Computed values

r2SCAN shifted to the HSE06 gap gives Fr2Pb3O6 [C2/m] a RI (long-wavelength limit) of 2.21, a high-frequency dielectric constant of 4.89, a n at 589 nm of 3.06, a long-wavelength birefringence of 0.240, a birefringence at a wavelength of 589 nm of 1.223 and a photon energy at which the direct absorption coefficient reaches 1 μm⁻¹ of 2.12 eV.
r2SCAN shifted to the HSE06 gap gives triclinic Gd2MoO3(SeO3)3 [P-1, no. 2] a RI (long-wavelength limit) of 2.05, a high-frequency dielectric constant of 4.21, a n at 589 nm of 2.10, a long-wavelength birefringence of 0.148, a birefringence at a wavelength of 589 nm of 0.175 and a V-number of 27.
r2SCAN+rVV10 shifted to the HSE06 gap predicts that monoclinic C14H8N2O4 [Pc, no. 7] has a RI (long-wavelength limit) of 1.88, a high-frequency dielectric constant of 3.52, a n at 589 nm of 1.96, a long-wavelength birefringence of 0.434, a birefringence at a wavelength of 589 nm of 0.499 and a V-number of 14.
r2SCAN shifted to the HSE06 gap gives monoclinic Sr2N2Br [C2/c, no. 15] a RI (long-wavelength limit) of 2.72, a high-frequency dielectric constant of 7.40, a long-wavelength birefringence of 1.269, a birefringence at a wavelength of 589 nm of 0.336, a photon energy at which the direct absorption coefficient reaches 1 μm⁻¹ of 1.18 eV and a calculated blueshift of the absorption onset from the bandgap of 0.18 eV.